Computed values

[r2SCAN+rVV10] Al3As2GaP2 (P3m1), (11-20) face, film 5.9 angstroms in thickness: conduction band minimum below the vacuum level = 4.44 eV
[r2SCAN] GeIn4Pb3Te4 (Pm) (remark: doubtful: it includes the strain energy of another functional's geometry): formation energy = -0.22 eV per atom
[PBEsol] SiTi8 (I4/mmm): elastic stiffness constant C33 = 164.7 GPa, elastic stiffness constant C44 = 68.26 GPa, Poisson's ratio (Voigt–Reuss–Hill average) = 0.331, speed of sound (longitudinal, polycrystalline) = 6.337 km/s, polycrystalline transverse sound velocity = 3.185 km/s, Debye temperature from elastic constants = 422.7 K
[PBEsol] Ge2Si2Ti3V (Pmmm): D(E) averaged from about 0.4 eV below to about 0.4 eV above EF = 0.661 states/eV per atom
[r2SCAN+D3(BJ)] In4Sb3Se (I-42m), Va_Se^× center, 32 atoms per supercell, pure elements as reference (remark: doubtful: it includes the strain energy of another functional's geometry): E_form = 1.15 eV
[PBEsol] CoF6Li2Mg (R3), Zn_Li center (6-fold site), substituted fraction x = 1/8: cell spin magnetic moment = 11 μ_B, maximum atom-resolved spin moment = 2.493 μ_B
[MACE-MPA-0 (machine-learned potential)] GePd3Y4 (Pmm2), Va_Y^× center (next to 1 Ge and 6 Pd), 32 atoms per supercell, pure elements as reference: E_form = 2.97 eV
[PET-OMat-S (machine-learned potential)] Al6Te7Se (Pm) (remark: doubtful: it includes the strain energy of another functional's geometry): mixing energy relative to Al3Se4 and Al3Te4 in the R-3m structure = 12.28 meV/atom
[PBEsol] P3Ti4 (I-43d), As_P center, substituted fraction x = 1/12: D(E) averaged from about 0.4 eV below to about 0.4 eV above EF = 0.693 states/eV per atom
[TASK] SiC, sheet: calculated largest spacing between adjacent energy levels near the Fermi level = 3.479 eV, calculated energy gap between occupied and unoccupied states = 3.479 eV
[optPBE-vdW] CuO5RuSr (C2/c), Va_Sr^× center, 32 atoms per supercell, pure elements as reference (remark: doubtful: it includes the strain energy of another functional's geometry): E_form = 7.70 eV
[HSE06] AlW, film, in (001) orientation,, slab thickness ca. 12 Å, Miller indices {100} referred to the underlying cubic lattice (remark: doubtful): workfunction = 3.45 eV